Relaxed structures from a DFT study of these cases:
- an O vacancy with added 2 H near the interface of amorphous ZrO2 on amorphous Al2O3
- an O vacancy near the interface of amorphous ZrO2 on amorphous Al2O3

They can include metastable forms and reference structures, such as a clean host or a free molecule. Learned potentials proposed many of the starting structures, and made any amorphous part.

A periodic cell (Al52H2O157Zr40, charge +2), relaxed in r2SCAN:
251
Lattice="11 0 0 0 11 0 0 0 23.5601" pbc="T T T"
O 0.697 4.496 0.119
Zr 0.01 6.533 0.181
Zr 1.097 9.448 0.337
Zr 4.604 2.223 0.423
O 2.304 0.122 0.533
O 9.593 3.074 0.506
O 3.802 5.362 0.525
O 6.976 7.188 0.515
Zr 8.1 1.78 0.804
O 9.945 8.202 1.029
Zr 7.956 8.85 1.043
Zr 4.423 9.975 1.046
O 1.414 7.596 1.448
O 4.316 7.732 1.442
O 8.51 10.904 1.408
O 0.83 1.912 1.629
O 7.436 4.952 1.58
O 6.24 9.763 1.775
Zr 5.382 5.742 1.898
O 4.317 1.027 1.993
O 4.989 3.631 2.028
Zr 10.985 3.762 2.137
O 10.188 5.775 2.109
O 0.628 9.906 2.313
O 6.953 1.618 2.617
Zr 2.023 0.574 2.741
O 3.232 9.817 2.711
O 1.637 4.287 3.017
Zr 10.669 8.1 2.978
O 8.472 8.938 3.11
Zr 2.971 7.878 3.282
Zr 8.348 5.343 3.358
O 3.952 6.107 3.399
O 6.673 6.683 3.385
Zr 7.416 10.755 3.377
Zr 5.166 2.345 3.599
O 9.498 3.563 3.573
O 1.231 7.042 3.992
O 3.286 1.547 4.115
O 9.017 0.703 4.237
O 6.968 3.941 4.207
O 0.939 0.763 4.443
O 9.427 6.975 4.358
O 6.07 9.605 4.481
Zr 2.665 4.92 4.558
O 4.415 3.873 4.722
Zr 7.488 7.945 4.872
O 10.95 8.999 4.897
Zr 8.343 2.5 5.017
O 6.435 1.512 5.247
O 3.462 8.349 5.211
Zr 10.397 10.82 5.52
O 1.76 3.375 5.624
O 7.577 6.002 5.72
O 8.528 9.601 5.708
Zr 2.33 1.416 5.944
Zr 5.893 4.757 5.937
Zr 0.01 7.139 5.931
O 1.664 5.878 6.145
Zr 4.801 9.496 6.142
O 10.021 1.962 6.287
O 10.227 5.199 6.287
O 4.145 0.467 6.385
O 4.234 5.899 6.484
O 7.69 3.481 6.718
O 6.505 8.338 6.673
O 1.283 10.877 6.738
O 4.867 3.314 7.204
Zr 0.75 4.143 7.207
O 1.123 8.101 7.392
Zr 5.807 1.501 7.455
Zr 8.521 5.263 7.542
Zr 2.937 6.942 7.583
Zr 7.828 9.692 7.603
O 9.94 10.454 7.625
O 7.8 0.822 7.744
O 9.452 7.321 7.699
O 1.629 2.348 7.934
O 5.845 10.401 7.931
O 6.473 5.376 7.963
O 3.761 8.796 7.985
Zr 9.603 1.606 8.263
O 10.012 3.754 8.431
Zr 0.811 9.894 8.415
O 1.552 5.511 8.538
Zr 5.065 4.356 8.927
O 4.189 1.179 9.021
O 6.255 2.715 9.318
O 4.054 6.183 9.385
O 0.039 0.745 9.544
O 8.331 9.121 9.54
Zr 4.342 10.157 9.489
O 8.62 5.639 9.597
O 2.269 10.583 9.689
Zr 2.237 1.828 9.818
O 3.271 3.724 9.845
Zr 9.596 7.449 9.769
O 0.12 8.755 10.043
O 8.978 2.143 10.149
O 5.758 8.527 10.23
O 2.281 7.453 10.448
Zr 2.051 5.346 10.473
O 0.883 3.614 10.611
Zr 9.61 4.045 10.61
O 5.883 0.022 10.706
O 10.76 6.022 11.036
Zr 4.315 7.411 11.046
Zr 5.556 1.946 11.052
Zr 7.238 9.636 11.219
O 5.424 4.326 11.298
O 3.632 9.289 11.412
Zr 10.177 0.884 11.476
O 3.662 1.667 11.504
H 4.559 4.616 11.693
Zr 1.545 8.998 11.657
O 1.267 1.365 11.805
O 8.239 0.293 11.941
O 8.926 8.125 11.873
O 8.241 4.403 12.049
O 3.367 5.839 12.16
H 9.6 8.81 12.177
O 10.206 2.768 12.285
Al 6.679 5.171 12.287
Al 0.924 3.146 12.373
O 10.838 10.007 12.351
Al 10.85 6.24 12.835
O 6.432 2.063 12.878
Al 2.723 1.189 12.954
O 1.181 7.443 13.018
O 0.825 4.791 13.142
Al 7.694 7.349 13.205
O 6.957 9.058 13.158
O 2.066 10.421 13.413
Al 8.081 1.333 13.503
O 2.233 2.858 13.569
O 9.218 6.216 13.673
O 4.216 0.597 13.836
O 9.816 0.76 13.829
Al 2.811 6.522 13.789
O 6.676 4.675 14.007
O 3.609 8.152 14.026
Al 0.284 10.665 14.094
Al 8.444 4.532 14.181
Al 5.596 1.515 14.375
O 8.617 2.8 14.45
Al 3.569 9.972 14.431
O 4.44 5.866 14.599
O 7.007 0.449 14.685
Al 6.842 9.69 14.841
Al 1.552 4.05 14.852
O 6.825 7.316 14.918
O 0.838 1.172 15.084
Al 10.208 2.115 15.081
O 2.001 5.791 15.243
Al 4.937 7.533 15.16
Al 5.455 4.619 15.271
O 10.817 3.845 15.422
O 5.171 9.454 15.408
O 10.783 9.62 15.409
O 5.233 2.838 15.501
O 8.214 9.181 15.829
O 8.427 5.192 15.972
O 3.003 10.71 15.952
Al 8.197 7.327 16.144
Al 2.164 1.28 16.242
O 2.371 3.141 16.178
O 9.963 7.077 16.397
O 9.613 1.212 16.488
Al 10.228 5.175 16.606
Al 9.306 10.412 16.56
Al 0.046 8.445 16.706
O 4.316 7.343 16.814
O 5.847 4.88 17.038
Al 2.252 6.229 16.992
Al 4.308 10.286 17.178
O 5.241 0.736 17.308
Al 5.476 2.407 17.281
O 1.62 7.901 17.341
O 7.221 2.83 17.519
Al 7.63 4.629 17.503
O 0.699 5.491 17.53
Al 8.486 1.644 17.744
O 7.333 7.155 17.689
O 10.33 9.685 17.828
O 7.996 10.965 17.803
O 2.441 1.5 17.945
Al 2.513 3.347 17.968
Al 5.585 7.615 17.994
O 9.557 4.342 18.095
O 3.168 5.154 18.07
O 5.526 9.346 18.187
O 2.963 10.047 18.415
O 4.377 3.132 18.551
Al 4.877 4.95 18.611
Al 2.111 8.635 18.886
Al 6.892 10.202 18.9
O 1.13 3.53 19.126
Al 0.117 5.036 19.218
O 7.589 5.093 19.245
O 9.105 2.03 19.318
O 5.283 6.56 19.342
Al 10.659 10.355 19.439
Al 2.637 0.484 19.463
Al 8.001 6.929 19.452
O 9.733 6.814 19.645
O 7.662 8.816 19.691
O 0.815 0.612 19.759
Al 8.783 3.808 19.77
O 0.654 8.96 19.848
O 1.095 6.204 20.212
O 3.02 7.894 20.178
O 6.657 0.405 20.256
Al 0.94 2.296 20.381
O 5.301 4.398 20.422
O 2.699 1.992 20.471
Al 3.929 3.199 20.588
Al 10.982 7.528 20.615
O 9.402 10.756 20.581
Al 8.225 1.251 20.708
O 10.222 4.212 20.73
O 3.698 10.627 20.778
O 7.799 3.01 21.046
Al 2.663 6.291 21.024
Al 5.716 6.039 21.132
O 7.254 6.931 21.167
Al 5.241 0.27 21.443
O 2.949 4.519 21.367
Al 7.21 8.668 21.388
Al 3.932 8.882 21.365
O 5.018 2.2 21.602
O 5.63 9.349 21.671
Al 6.34 3.427 21.832
O 4.345 6.928 21.912
O 0.399 2.388 22.09
O 0.059 8.052 22.322
Al 9.464 10.597 22.334
O 8.403 0.985 22.491
Al 10.307 3.838 22.537
O 6.36 5.035 22.556
O 8.338 9.259 22.601
O 1.985 6.377 22.737
O 9.377 5.489 22.938
Al 2.474 4.531 23.136
O 3.11 8.876 23.053
O 0.01 10.93 23.067
O 5.082 0.324 23.23
O 2.728 2.756 23.442
Al 1.238 1.509 23.459
O 6.543 2.691 23.509
Al 7.704 5.679 23.494
Al 3.466 7.08 23.542

A periodic cell (Al52H2O157Zr40, charge +2), relaxed in r2SCAN:
251
Lattice="11 0 0 0 11 0 0 0 23.5601" pbc="T T T"
O 0.697 4.493 0.136
Al 3.281 7.118 0.082
Zr 0.015 6.543 0.152
Zr 4.614 2.222 0.407
Zr 1.109 9.447 0.367
O 9.601 3.078 0.514
O 7.067 7.235 0.509
O 2.31 0.128 0.579
O 3.72 5.391 0.556
Zr 8.123 1.773 0.819
O 10.088 8.277 1.041
Zr 8.028 8.895 1.05
Zr 4.478 9.961 1.054
O 1.648 7.539 1.292
O 4.365 7.752 1.428
O 8.589 10.92 1.447
O 7.439 4.968 1.564
O 0.845 1.916 1.658
O 6.31 9.795 1.766
Zr 5.349 5.76 1.858
O 4.34 1.045 1.99
O 5.001 3.642 1.998
Zr 0.014 3.774 2.139
O 10.202 5.844 2.109
O 0.757 9.805 2.39
O 6.974 1.597 2.627
O 3.337 9.842 2.748
Zr 2.086 0.572 2.754
Zr 10.648 8.058 3.039
O 1.633 4.301 3.056
O 8.502 8.91 3.11
Zr 8.33 5.335 3.331
Zr 2.974 7.902 3.263
O 3.945 6.121 3.377
O 6.657 6.671 3.383
Zr 7.459 10.753 3.442
Zr 5.188 2.354 3.571
O 9.51 3.59 3.564
O 1.24 7.065 3.929
O 3.309 1.567 4.119
O 9.082 0.753 4.216
O 6.979 3.933 4.203
O 9.392 6.95 4.396
O 6.043 9.564 4.448
O 0.988 0.748 4.468
Zr 2.679 4.956 4.586
O 4.43 3.883 4.688
Zr 7.452 7.922 4.852
Zr 8.367 2.521 5.022
O 10.894 8.97 4.965
O 6.477 1.474 5.222
O 3.435 8.315 5.233
Zr 10.428 10.839 5.509
O 1.804 3.381 5.649
O 8.456 9.696 5.616
O 7.513 6.009 5.759
Zr 5.872 4.739 5.937
Zr 2.359 1.414 5.964
Zr 10.901 7.134 6.032
O 1.578 5.893 6.128
Zr 4.789 9.467 6.124
O 4.174 0.439 6.32
O 10.046 2.007 6.304
O 10.152 5.167 6.299
O 4.16 5.852 6.431
O 7.645 3.473 6.719
O 6.508 8.336 6.659
O 1.319 10.876 6.783
O 4.812 3.257 7.177
Zr 0.698 4.117 7.182
Zr 5.802 1.464 7.407
O 1.101 8.097 7.421
Zr 7.827 9.72 7.534
Zr 8.467 5.266 7.575
Zr 2.895 6.929 7.557
O 9.94 10.466 7.571
O 7.802 0.838 7.717
O 9.408 7.312 7.704
O 1.567 2.346 7.948
O 5.841 10.395 7.914
O 6.403 5.318 7.993
O 3.776 8.759 7.99
Zr 9.598 1.614 8.275
Zr 0.765 9.871 8.437
O 9.964 3.749 8.452
O 1.517 5.479 8.513
O 4.06 1.1 8.924
Zr 4.997 4.255 8.916
O 6.187 2.628 9.313
O 4.017 6.113 9.328
O 8.412 9.257 9.456
Zr 4.323 10.127 9.485
O 0.023 0.73 9.552
O 8.583 5.627 9.622
Zr 2.234 1.797 9.798
O 2.226 10.483 9.779
O 3.198 3.698 9.873
Zr 9.501 7.462 9.904
O 0.079 8.726 10.06
O 8.955 2.134 10.169
O 5.82 8.483 10.217
Zr 2.001 5.366 10.448
O 2.28 7.455 10.377
O 0.798 3.674 10.615
Zr 9.582 4.037 10.626
O 5.877 10.992 10.642
Zr 4.343 7.34 10.948
Zr 5.628 1.886 11.114
O 10.709 6.069 11.075
Zr 7.34 9.646 11.096
O 5.356 4.224 11.312
O 3.699 9.21 11.431
Zr 10.196 0.879 11.502
O 3.725 1.606 11.483
Zr 1.566 9.021 11.613
H 4.482 4.511 11.678
O 8.496 7.991 11.722
O 1.307 1.43 11.777
O 8.23 0.287 11.979
O 8.183 4.361 12.08
O 3.364 5.867 12.142
O 10.209 2.766 12.319
Al 6.582 5.061 12.323
O 10.941 10.111 12.316
Al 0.929 3.175 12.366
Al 2.757 1.212 12.942
O 6.456 2.064 12.946
Al 10.867 6.27 12.86
O 1.214 7.46 13.013
H 5.601 9.14 12.961
O 0.835 4.813 13.149
Al 7.644 7.19 13.091
O 6.559 9.233 13.108
O 2.108 10.452 13.408
Al 8.098 1.321 13.547
O 2.268 2.89 13.55
O 9.208 6.208 13.64
Al 2.817 6.561 13.771
O 4.244 0.602 13.858
O 9.819 0.747 13.862
O 6.667 4.655 14.061
O 3.631 8.189 14.069
Al 0.32 10.682 14.079
Al 8.445 4.516 14.165
Al 5.611 1.513 14.439
O 8.628 2.796 14.485
Al 3.545 10.003 14.471
O 4.46 5.887 14.605
O 7.027 0.447 14.746
Al 1.573 4.071 14.844
O 6.86 7.429 14.827
Al 6.827 9.696 14.927
O 0.864 1.202 15.068
Al 10.231 2.124 15.089
O 2.028 5.812 15.237
Al 4.932 7.541 15.19
Al 5.433 4.62 15.307
O 10.833 3.861 15.412
O 10.838 9.639 15.406
O 5.213 2.845 15.535
O 5.162 9.471 15.483
O 8.265 9.198 15.795
O 8.436 5.229 15.956
O 3 10.738 15.98
Al 8.235 7.328 16.101
O 2.379 3.165 16.185
Al 2.171 1.309 16.252
O 10.002 7.086 16.364
O 9.655 1.224 16.509
Al 9.351 10.426 16.549
Al 10.249 5.186 16.593
Al 0.082 8.454 16.694
O 4.349 7.338 16.843
Al 2.271 6.229 16.996
O 5.864 4.888 17.054
Al 4.324 10.301 17.196
O 5.261 0.751 17.302
Al 5.491 2.42 17.308
O 1.65 7.904 17.338
O 7.24 2.833 17.505
Al 7.656 4.632 17.49
O 0.72 5.485 17.519
Al 8.5 1.644 17.747
O 7.355 7.182 17.656
O 10.357 9.685 17.82
O 8.021 10.958 17.8
O 2.471 1.519 17.954
Al 2.532 3.364 17.978
Al 5.615 7.637 18.016
O 9.569 4.347 18.075
O 3.197 5.162 18.077
O 5.549 9.367 18.21
O 2.978 10.056 18.418
O 4.404 3.146 18.583
Al 4.911 4.97 18.638
Al 2.134 8.637 18.888
Al 6.931 10.199 18.922
O 1.147 3.533 19.13
Al 0.135 5.039 19.209
O 7.602 5.098 19.228
O 9.098 2.047 19.323
O 5.323 6.581 19.365
Al 10.684 10.362 19.43
Al 2.659 0.487 19.474
Al 8.003 6.923 19.455
O 9.74 6.81 19.633
O 7.671 8.797 19.713
O 0.835 0.621 19.758
Al 8.796 3.822 19.772
O 0.674 8.965 19.841
O 1.124 6.222 20.158
O 3.051 7.897 20.167
O 6.682 0.408 20.266
Al 0.968 2.302 20.391
O 5.33 4.419 20.448
O 2.723 1.992 20.481
Al 3.958 3.199 20.585
Al 10.998 7.526 20.591
O 9.422 10.77 20.565
Al 8.239 1.27 20.723
O 10.24 4.225 20.726
O 3.724 10.618 20.779
Al 2.682 6.293 21.009
O 7.824 3.038 21.071
Al 5.693 6.064 21.186
O 7.268 6.909 21.197
Al 5.26 0.26 21.446
O 2.968 4.513 21.351
Al 7.234 8.651 21.42
Al 3.949 8.86 21.392
O 5.046 2.205 21.602
O 5.653 9.34 21.692
Al 6.356 3.445 21.854
O 4.307 6.939 21.951
O 0.41 2.394 22.096
O 0.042 8.047 22.295
Al 9.506 10.607 22.314
O 8.434 0.985 22.497
Al 10.31 3.836 22.54
O 6.324 5.049 22.615
O 8.386 9.27 22.598
O 1.931 6.34 22.665
O 9.388 5.488 22.932
Al 2.464 4.529 23.115
O 3.092 8.907 23.051
O 0.041 10.94 23.07
O 5.09 0.323 23.229
O 2.732 2.755 23.436
Al 1.244 1.51 23.479
O 6.563 2.68 23.516
Al 7.715 5.703 23.484

A periodic cell (Al52H2O157Zr40, charge +2), relaxed in r2SCAN:
251
Lattice="11 0 0 0 11 0 0 0 23.5601" pbc="T T T"
O 0.695 4.503 0.138
Al 3.286 7.125 0.08
Zr 0.012 6.553 0.152
Zr 4.615 2.232 0.413
Zr 1.108 9.458 0.374
O 9.6 3.086 0.516
O 7.062 7.242 0.514
O 2.307 0.14 0.58
O 3.723 5.399 0.558
Zr 8.123 1.78 0.817
O 10.086 8.287 1.042
Zr 8.026 8.902 1.057
Zr 4.481 9.969 1.054
O 1.642 7.545 1.3
O 4.366 7.761 1.426
O 8.589 10.927 1.452
O 7.435 4.977 1.569
O 0.844 1.925 1.665
O 6.31 9.802 1.776
Zr 5.348 5.776 1.867
O 4.34 1.055 1.996
O 5.002 3.655 2.007
Zr 0.013 3.787 2.143
O 10.201 5.856 2.113
O 0.757 9.808 2.398
O 6.972 1.605 2.618
O 3.334 9.852 2.736
Zr 2.093 0.587 2.758
Zr 10.637 8.066 3.043
O 1.628 4.306 3.072
O 8.508 8.915 3.116
Zr 8.323 5.339 3.337
Zr 2.955 7.911 3.251
O 3.935 6.133 3.373
O 6.662 6.678 3.398
Zr 7.465 10.768 3.445
Zr 5.192 2.371 3.578
O 9.511 3.595 3.565
O 1.223 7.063 3.951
O 3.297 1.607 4.112
O 9.089 0.755 4.23
O 6.987 3.949 4.228
O 9.392 6.953 4.409
O 1.003 0.739 4.486
O 6.067 9.563 4.466
Zr 2.689 4.961 4.592
O 4.441 3.901 4.708
Zr 7.461 7.923 4.877
Zr 8.379 2.534 5.036
O 10.905 8.976 4.973
O 6.496 1.479 5.199
O 3.429 8.359 5.188
Zr 10.438 10.84 5.52
O 8.479 9.684 5.625
O 1.831 3.388 5.671
O 7.511 6.025 5.8
Zr 2.363 1.412 5.975
Zr 5.86 4.749 5.989
Zr 10.935 7.129 6.02
Zr 4.784 9.465 6.112
O 1.606 5.892 6.15
O 4.183 0.429 6.257
O 10.067 2.022 6.307
O 10.169 5.174 6.298
O 4.185 5.916 6.427
O 7.669 3.486 6.734
O 6.521 8.348 6.702
O 1.332 10.87 6.812
O 4.847 3.277 7.214
Zr 0.707 4.127 7.192
Zr 5.801 1.466 7.371
O 1.116 8.088 7.431
Zr 7.838 9.77 7.529
Zr 8.483 5.268 7.588
Zr 2.902 6.904 7.603
O 9.949 10.466 7.59
O 7.835 0.857 7.66
O 9.443 7.289 7.749
O 1.494 2.341 7.95
O 5.835 10.416 7.915
O 6.413 5.325 8.046
O 3.777 8.752 7.976
Zr 9.623 1.637 8.275
Zr 0.761 9.849 8.447
O 9.969 3.773 8.467
O 1.519 5.488 8.542
O 3.913 1.025 8.82
Zr 5.09 4.208 9.052
O 6.158 2.403 9.24
H 6.152 7.854 9.22
O 4.043 6.088 9.39
O 8.363 9.233 9.457
Zr 4.287 10.135 9.46
O 0.037 0.729 9.561
O 8.56 5.624 9.65
Zr 2.225 1.793 9.779
O 3.19 3.66 9.814
Zr 9.497 7.45 9.912
O 2.198 10.401 9.857
O 5.838 8.34 9.998
O 0.069 8.713 10.083
O 8.977 2.146 10.181
O 2.292 7.44 10.412
Zr 2.054 5.314 10.465
O 0.804 3.685 10.636
O 5.861 10.911 10.636
Zr 9.592 4.061 10.653
O 5.593 4.048 11.105
O 10.675 6.069 11.1
Zr 4.303 7.256 11.067
Zr 7.404 9.725 11.149
Zr 5.674 1.899 11.159
O 3.76 1.551 11.443
O 3.825 9.162 11.436
Zr 10.235 0.912 11.507
Zr 1.573 9.033 11.614
O 8.431 8.003 11.742
O 1.329 1.448 11.774
O 8.245 0.324 11.98
O 8.234 4.374 12.148
O 3.304 5.894 12.201
O 10.231 2.775 12.344
Al 6.534 4.943 12.253
O 10.943 10.122 12.309
Al 0.947 3.186 12.387
H 5.476 9.502 12.803
Al 2.788 1.223 12.923
Al 10.855 6.275 12.878
O 6.473 2.042 13.001
Al 7.613 7.08 13.047
O 1.176 7.483 13.036
O 6.408 9.324 13.029
O 0.834 4.82 13.172
O 2.115 10.461 13.382
Al 8.104 1.32 13.594
O 2.284 2.89 13.556
O 9.197 6.22 13.653
Al 2.759 6.58 13.808
O 4.25 0.594 13.865
O 9.824 0.751 13.866
O 6.649 4.678 14.034
Al 8.43 4.508 14.136
O 3.564 8.198 14.097
Al 0.324 10.688 14.083
Al 5.618 1.476 14.5
O 8.627 2.798 14.514
Al 3.525 10.004 14.477
O 4.439 5.911 14.625
O 7.042 0.401 14.756
O 6.853 7.496 14.754
Al 1.576 4.07 14.857
Al 6.81 9.632 14.87
O 0.866 1.208 15.07
Al 10.238 2.13 15.102
Al 4.893 7.564 15.186
Al 5.42 4.635 15.288
O 2.005 5.812 15.267
O 10.84 3.858 15.428
O 10.838 9.642 15.402
O 5.213 2.867 15.519
O 5.145 9.469 15.478
O 8.258 9.194 15.783
O 8.42 5.243 15.941
O 2.971 10.729 15.98
Al 8.237 7.331 16.069
O 2.385 3.167 16.194
Al 2.171 1.311 16.257
O 10.003 7.087 16.356
O 9.652 1.221 16.512
Al 9.327 10.425 16.543
Al 10.241 5.191 16.591
Al 0.075 8.46 16.692
O 4.346 7.359 16.853
O 5.852 4.89 17.046
Al 2.252 6.232 17.018
O 5.235 0.778 17.184
Al 4.324 10.306 17.177
Al 5.48 2.445 17.29
O 1.641 7.911 17.344
O 7.232 2.837 17.504
Al 7.647 4.638 17.478
O 0.703 5.491 17.535
O 7.35 7.194 17.631
Al 8.495 1.65 17.744
O 10.341 9.688 17.816
O 8.01 10.966 17.801
O 2.464 1.521 17.96
Al 2.528 3.366 17.987
Al 5.619 7.66 18.012
O 9.551 4.346 18.066
O 3.189 5.169 18.093
O 5.553 9.396 18.206
O 2.987 10.064 18.419
O 4.401 3.149 18.581
Al 4.91 4.984 18.635
Al 2.135 8.648 18.887
Al 6.942 10.197 18.93
O 1.137 3.537 19.135
Al 0.124 5.045 19.218
O 7.591 5.105 19.218
O 9.094 2.05 19.321
O 5.332 6.598 19.361
Al 7.997 6.924 19.446
Al 10.677 10.366 19.424
Al 2.655 0.491 19.478
O 9.735 6.81 19.63
O 7.669 8.793 19.715
O 0.831 0.622 19.763
Al 8.783 3.826 19.764
O 0.669 8.971 19.835
O 1.115 6.224 20.168
O 3.045 7.903 20.169
O 6.676 0.414 20.263
Al 0.963 2.304 20.393
O 5.321 4.432 20.445
O 2.72 1.999 20.482
Al 3.953 3.209 20.586
Al 10.992 7.533 20.588
O 9.415 10.771 20.562
Al 8.234 1.276 20.72
O 10.225 4.23 20.725
O 3.72 10.624 20.784
Al 2.676 6.299 21.011
O 7.812 3.042 21.063
Al 5.691 6.072 21.184
O 7.27 6.91 21.199
Al 5.257 0.267 21.448
O 2.963 4.52 21.356
Al 7.232 8.65 21.425
Al 3.946 8.866 21.393
O 5.041 2.214 21.603
O 5.652 9.345 21.692
Al 6.351 3.453 21.854
O 4.306 6.947 21.951
O 0.408 2.403 22.099
O 0.035 8.054 22.293
Al 9.504 10.611 22.312
O 8.434 0.992 22.495
Al 10.306 3.845 22.541
O 6.322 5.056 22.613
O 8.381 9.277 22.602
O 1.931 6.35 22.67
O 9.385 5.495 22.937
Al 2.463 4.538 23.12
O 3.09 8.915 23.054
O 0.037 10.946 23.072
O 5.092 0.334 23.231
O 2.731 2.764 23.444
Al 1.242 1.521 23.484
O 6.562 2.69 23.515
Al 7.711 5.71 23.486
